formula	system	theory	remark	N 1s core-level binding energy (CLBE, from the surface's pre-adsorption vacuum level, aligned to one measured peak) [eV]	N 1s relative binding energy (substrate line set to zero) [eV]	initial-state N 1s chemical shift referenced to the substrate signal [eV]	N 1s core-level shift from the substrate line (final-state part only) [eV]
β-Si$_{3}$N$_{4}$(0001) termination carrying 6.0 NH$_{2}$ + 6.0 NH per nm²	N atom (in AlCl2H5HfN3; bonded to 2 H and Hf) of the adsorbed product of the step Hf-N-H* + AlCl3 → Hf-N-AlCl2* + HCl (earlier: HfCl4 binds at N-H and loses Cl as HCl, then NH3 replaces the grafted group's Cl with NH2, releasing HCl (three times)), coverage 0.67 per nm²	r2SCAN ΔSCF on r2SCAN+rVV10 geometries	its lab check passed, but had no case like this; the product may have lower forms	400.75	0.33	-0.42	0.75